First-principles data

hydroxylated monoclinic HfO2(-111) surface (2.3 terminal OH/nm², 2.3 bridging OH/nm²), N atom (bonded to 2 C and Si) of intact adsorbed SiH2(NMe2)2, coverage 0.76 × 10¹⁴ cm⁻² | HSE06 ΔSCF on r2SCAN+rVV10 geometries (remark: not checked against measurements; a bond of the surface opens) | core-level N 1s binding-energy shift (relative to N bonded to 2 C and Si in gaseous SiH2(NMe2)2): -0.69 eV